r2SCAN+U gives BCAO [R-3, #148] a calculated density of 5.19 g/cm³ and an E_hull (compound itself excluded from the hull) of -28 meV/atom.